We ran GGA-PBEsol on Co2PdPtNi4 (P2/m) (1:1 superlattice) and found that its density of states N(E) averaged over approximately E_F ± 0.4 eV is 1.339 states/eV per atom, its spin polarization near the Fermi level is -65.07 % and its maximum local spin moment is 1.789 μB.
When HfZrS2SeTe (Pm) (2 + 2 superlattice) is calculated with r2SCAN+D3(BJ), the heat of formation is -1.57 eV/atom.
We ran vdW-DF-cx on Cd3SSeTe (Cm) and found that its electron effective mass m* is 0.07 m0.
When Fe2MnNiB4 (Pm) (1 + 1 superlattice) is calculated with SevenNet-0 (machine-learned potential), the bulk modulus B_0 is 229 GPa.